DFT results

Cl substituting for O (next to 1 Ge) in Ba2MgGe2O7 (P-421m) (1 in 14) was studied in HSE06, where its energy of substitution equals 3.41 eV. Within PBEsol, the (1 0 0) surface of triclinic copper(II) niobate (CuNb$_2$O$_6$) (P$\bar{1}$) (slab thickness = 10.9 Å) (remark: not the ground state) is found to have a surface formation energy of 0.74 J m⁻². Within HSE06, a trigonal PbCdSnS$_3$(11$\bar{2}$0) slab (P3m1) (slab thickness = 6.0 Å) is found to have an electron affinity (EA) of 4.04 eV. The point defect v$_{Au}^{0}$ (next to 12 Au) in cubic NiAu$_7$ (Fm$\bar{3}$m) (32-atom supercell, Ni-rich conditions) was studied in PBEsol, where its formation energy E$_f$ equals 0.45 eV. monoclinic Zr$_2$CoGa (P2$_1$/m) was studied in HSE06, where its theoretical E$_{gap}$ equals 0.00 eV. Within HSE06, cubic Ta$_3$Al (Pm$\bar{3}$n) is found to have an electronic DOS in a window of about ±0.4 eV centered on the Fermi energy of 0.988 states/eV per atom. The point defect v$_{Cu}^{0}$ (4-fold site) in orthorhombic CaCuO$_2$ (Cmmm) (vs. pure elements, 32 atoms/cell) was studied in PBEsol, where its formation energy E$_f$ equals -0.13 eV. Within r2SCAN, rhombohedral PdNiF$_6$ (R$\bar{3}$) is found to have a theoretical E$_{gap}$ of 1.43 eV. The point defect Se$_{S}$ (site 10 of 10) in triclinic Ta$_2$W$_3$S$_{10}$ (P1) (sublattice concentration 1/20) was studied in r2SCAN, where its electronic DOS in a window of about ±0.4 eV centered on the Fermi energy equals 0.303 states/eV per atom. Within r2SCAN+D3(BJ), the point defect v$_{Ga}^{0}$ (site 2 of 6) in monoclinic Ga$_8$N$_7$P (Cm) (supercell of 32 atoms) is found to have a total spin magnetic moment of the cell of 1 μB and a largest atomic spin magnetic moment of 0.246 μB. Within rev-vdW-DF2, orthorhombic TiTaNi$_2$Si$_2$ (Amm2) is found to have an electronic DOS in a window of about ±0.4 eV centered on the Fermi energy of 0.642 states/eV per atom. Within HSE06, a cubic V$_4$AlSe$_8$(0 0 1) slab (F$\bar{4}$3m) (slab thickness = 5.0 Å) (remark: doubtful: the cells may be in different spin or electronic states, so their differences needn't come from the stated change) is found to have a valence band maximum below the vacuum level of 6.24 eV.